DFT results

Al9Rh2La in #141; r²SCAN; energy of formation: -0.64 eV/atom
C30H28B2N2O4 in #2; r2SCAN+rVV10; volume: 8.8 Å³/atom
Mn2Sc2Si2C in #12; r²SCAN (remark: metallic, and in good metals electrons carry most of the heat); bulk over shear modulus: 1.62; longitudinal sound speed: 7.46 km/s; transverse sound speed: 4.34 km/s; mean sound speed: 4.81 km/s; Debye temperature: 593 K; minimum lattice thermal conductivity: 1.5 W/(m K)
Fe2LuO4 in #6; r2SCAN+U; largest spin moment within a sphere: 3.83 μB
Al5Ir6Mn in #65; r²SCAN; mean Bader charge (Mn): 0.97 e; mean Bader charge (Ir): -2.05 e; mean Bader charge (Al): 2.27 e
Na(O2)F2 in P-1; r2SCAN+rVV10; energy above hull: 36 meV/atom; cohesive energy: 2.94 eV/atom; density: 2.51 g/cm³
Li4GaBr5 in P3m1; r2SCAN+rVV10; energy above hull: 86 meV/atom; cohesive energy: 3.13 eV/atom; density: 3.08 g/cm³
SnTa(PO4)3 in R3c; r2SCAN+SOC; valence spin splitting: 0.00 meV; conduction spin splitting: 0.00 meV; conduction spin splitting coefficient α: 0.07 eV Å
AuNiCa in #74; r²SCAN; resistivity times mean free path along worst axis: 21.7 ×10⁻¹⁶ Ω m²
Ag5PTe6 in C2/m; r2SCAN+rVV10; reflectance (450 nm): 57 %; reflectance (550 nm): 56 %; reflectance (633 nm): 56 %; reflectance (650 nm): 55 %
Cu2Pt5Pd2 in #12; r²SCAN; mean Bader charge (Pd): 0.04 e; mean Bader charge (Pt): -0.18 e; mean Bader charge (Cu): 0.40 e
Pt2NiV in #59; r²SCAN; shear modulus: 95.8 GPa; Young's modulus: 256 GPa; Poisson ratio: 0.34; density: 15.5 g/cm³; hydrostatic bulk modulus: 262 GPa; universal anisotropy index: 0.49